{"formula": "CaAs2", "sg": "P21/m", "xc": "r²SCAN", "highest Gamma-point phonon wavenumber of the calculated cell [1/cm]": 255.4}
{"formula": "KTaF6", "sg": "R-3m", "xc": "GGA-PBEsol", "volume [A^3/atom]": 16.1}
{"formula": "SnAg2MgS4", "sg": "I-42m", "xc": "GGA-PBEsol", "frequency of the lowest Γ-point optical mode (negative values denote imaginary frequencies) [1/cm]": 43.72, "average κ_L at 300 K [W/mK]": 1.176, "κ_ph ∥ c at 300 K [W/mK]": 0.982}
{"formula": "InPd2Ca2", "sg": "Immm", "xc": "r²SCAN", "total EPC strength λ": 0.325, "mean free path of electrons at 300 K [nm]": 9.608}
{"formula": "Ga3SbN3As", "sg": "P3m1", "xc": "DFT-LDA", "average DOS within approximately ±0.2 eV of the Fermi level [states/eV per atom]": 0.114}
{"formula": "YRhGe3", "sg": "I4mm", "xc": "DFT-LDA", "volume [A^3/atom]": 18.1}
{"formula": "WGaScO6", "sg": "P-31c", "xc": "DD-RSH-CAM", "computed VBM–CBM gap [eV]": 4.70}
{"formula": "Zn2CdMgSeS3", "sg": "Cm", "xc": "r2SCAN+D3(BJ)-ATM", "ΔE_f [eV per atom]": -1.09}